DFT results

titanium aluminum nitride TiAlN2 (I41/amd), Si(i) diffusion, ordered alloy
functional: HSE06 on r2SCAN geometries
remark: not checked against measurements; a lower, disordered structure isn't counted; a hybrid on so coarse a k-mesh is unreliable in a metal
migration energy along [100]: 1.46 eV

diffusion of the Al vacancy along the Σ5 (310)[001] symmetric tilt grain boundary in θ-CuAl2
functional: r2SCAN
remark: not checked against measurements
migration energy along [001]: 0.29 eV
migration energy along [1-30]: 1.40 eV
migration barrier along the easiest direction, referenced to bulk: -0.26 eV
migration barrier in the easiest direction minus the bulk's, plus the segregation energy: -1.09 eV

diffusion of the Al self-interstitial along the coincidence interface of Al3Sc(111) with N-terminated TiN(111), matched at 1:4 surface cells, rotated by 0°, TiN strained by -3.4% and -3.4%
functional: PBEsol
remark: the same calculation in r2SCAN missed its lab check; an idealized interface
migration energy along [10-1]: 0.12 eV
migration energy along [-12-1]: 0.12 eV
migration barrier along the easiest direction, referenced to bulk: 0.08 eV
migration barrier in the easiest direction minus the bulk's, plus the segregation energy: -0.51 eV

bixbyite indium oxide (Ia-3), Ge(i) diffusion, path: the lowest for long-range travel, charge +2
functional: PBEsol
remark: not checked against measurements
barrier height for migration: 1.02 eV

TiAl3 (titanium trialuminide) (I4/mmm), vacancy-mediated Ta diffusion, occupying the Al lattice site, associated with a missing Al atom
functional: optB86b-vdW on r2SCAN geometries
remark: not checked against measurements; a lower, disordered structure isn't counted; an upper bound; activation energies built on it missed their lab check
in-plane migration barrier, (001) plane: 1.31 eV
upper bound on the barrier to 3D long-range migration, Em: 1.82 eV
energy of the highest solute–vacancy exchange transition state above the lowest-energy solute–vacancy pair: 0.91 eV

4H-silicon carbide (P63mc), Pd(i) diffusion, path: the lowest for long-range travel within one plane, charge 0
functional: HSE06
remark: not checked against measurements
barrier height for migration: 0.87 eV

C54-titanium disilicide, Ti-vacancy-assisted migration of Ti-site Pd, path: the lowest for long-range travel
functional: RPBE
remark: not checked against measurements
barrier height for migration: 4.03 eV

ZrN (zirconium nitride) (Fm-3m), vacancy-mediated Si diffusion, occupying the Zr lattice site, associated with a missing Zr atom
functional: HSE06 on r2SCAN geometries
remark: not checked against measurements; a hybrid on so coarse a k-mesh is unreliable in a metal; activation energies built on it missed their lab check
Em (3D): 3.94 eV

HfZrO4 (Pc), N migration by the interstitial mechanism, an ordered alloy, path: the lowest for long-range travel along one line, charge -3
functional: PBEsol
remark: not checked against measurements
barrier height for migration: 1.15 eV

surface Ta vacancy on Si/Ta-terminated Ta2Si(101) (CuAl2 structure), most stable bulk-truncated termination
functional: r2SCAN
remark: this method missed its lab check on pure metals' adatoms; uses lower magnetic states in which it wasn't relaxed; this ideal face wouldn't be stable in equilibrium
migration energy along [-1-11]: 2.59 eV

adsorbed calcium atom on the Ca-terminated surface of (001)-oriented I4/mmm Al4Ca, most stable bulk-truncated termination
functional: PBEsol
remark: the same calculation in r2SCAN missed its lab check on pure metals' adatoms; this ideal face wouldn't be stable in equilibrium
barrier height for migration: 0.29 eV
total activation energy of diffusion (E_form + E_mig), stoichiometric crystal at 300 °C: 3.03 eV

NiSi (nickel monosilicide) (Pnma), vacancy-mediated Co diffusion, Ni sublattice, paired with V_Ni, lattice parameters b < a < c
functional: optB86b-vdW on r2SCAN geometries
remark: not checked against measurements; activation energies built on it missed their lab check
migration energy along [010]: 2.56 eV
upper bound on the barrier to 3D long-range migration, Em: 2.90 eV
energy of the highest solute–vacancy exchange transition state above the lowest-energy solute–vacancy pair: 2.56 eV

diffusion of the Al interstitial or interstitialcy along the Σ7 (321)[-111] symmetric tilt grain boundary in diamond-cubic Si, Q = +1
functional: r2SCAN
remark: not checked against measurements; no finite-size charge correction
migration energy along [-111]: 0.83 eV
migration energy along [1-45]: 0.83 eV

Ti5Si3 (pentatitanium trisilicide) (P63/mcm), Zn(i) diffusion
functional: optB86b-vdW on r2SCAN geometries
remark: not checked against measurements
migration energy along [001]: 1.00 eV
upper bound on the barrier to 3D long-range migration, Em: 3.79 eV
dissolution energy of Zn at the rate-limiting saddle point (reference: bulk zinc): 2.11 eV

fluorite-type cobalt disilicide, Co-vacancy-assisted migration of Co-site Ag, path: the lowest for long-range travel
functional: RPBE
remark: not checked against measurements
barrier height for migration: 2.07 eV
migration volume ΔVm = ∂Em/∂P: 5.2 Å^3
minimum ∂Em/∂ε_biax over orientations, (001) plane, tensile strain positive: -82 meV/%
dE_m/dε for in-plane biaxial strain, (001) plane (ε > 0 in tension, max. over orientations): 18 meV/%
lowest (signed) strain coefficient of the migration energy among orientations, under uniaxial tension along [100]: -49 meV/%
max. dE_m/dε over orientations (uniaxial stress ∥ [100], tensile ε > 0): 12 meV/%

Mo vacancy on Al-terminated C2/m Al8Mo3(100), lowest-energy termination of the ideal cut, indices refer to the β = 101° cell
functional: PBEsol
remark: the same calculation in r2SCAN missed its lab check on pure metals' adatoms; a lower path may exist
migration energy along [0-10]: 2.30 eV
sum of formation and migration energies for diffusion along [0-10], stoichiometric composition at 300 °C: 2.70 eV

HfSiO4 (I41/amd), La migration by the interstitial mechanism, path: the lowest for long-range travel along one line, charge +3
functional: r2SCAN
remark: not checked against measurements
barrier height for migration: 1.71 eV
migration volume ΔVm = ∂Em/∂P: 4.4 Å^3
dE_m/dε for in-plane biaxial strain, (001) plane (ε > 0 in tension): -486 meV/%
lowest (signed) strain coefficient of the migration energy among orientations, under uniaxial tension along [100]: -293 meV/%
max. dE_m/dε over orientations (uniaxial stress ∥ [100], tensile ε > 0): -168 meV/%

TaC (tantalum carbide) (Fm-3m), Cu(i) diffusion
functional: PBEsol on r2SCAN geometries
remark: not checked against measurements
Em (3D): 2.49 eV
dissolution energy of Cu at the rate-limiting saddle point (reference: bulk copper): 8.87 eV

CuAl (C2/m), Al on Cu's site paired with one Cu vacancy, cell with β = 125°
functional: RPBE
remark: the same calculation in r2SCAN missed its lab check on diffusion in compounds; a lower path may exist
Em (∥ a): 1.23 eV
activation energy for diffusion along a (formation + migration), stoichiometric crystal at 300 °C: 1.90 eV
migration barrier along the a axis relative to the lowest metastable state on the path: 1.16 eV
migration barrier along b: 1.19 eV
Qb (formation plus migration), stoichiometric composition at 300 °C: 1.86 eV
migration energy along b, referenced to the lowest-energy metastable state on the migration path: 1.07 eV

diffusion of the Ir self-interstitial in bulk IrAl
functional: PBEsol
remark: the same calculation in r2SCAN missed its lab check
migration energy (Em): 0.61 eV

zincite (zinc oxide), O-vacancy-assisted migration of O-site F, path: the lowest for long-range travel within one plane, charge +1
functional: HSE06
remark: not checked against measurements
barrier height for migration: 2.43 eV

MoSi2 (molybdenum disilicide) (I4/mmm), vacancy-mediated Pt diffusion, occupying the Si lattice site, associated with a missing Si atom
functional: r2SCAN
remark: not checked against measurements; an upper bound; activation energies built on it missed their lab check
in-plane migration barrier, (001) plane: 1.06 eV
upper bound on the barrier to 3D long-range migration, Em: 2.98 eV
energy of the highest solute–vacancy exchange transition state above the lowest-energy solute–vacancy pair: 0.35 eV

W (tungsten) (Im-3m), B(i) diffusion, path: the lowest for long-range travel
functional: r2SCAN
barrier height for migration: 1.73 eV

C-type yttrium oxide, Y-vacancy-assisted migration of Y-site Al, path: the lowest for long-range travel, charge -3
functional: PBEsol
remark: not checked against measurements
barrier height for migration: 2.12 eV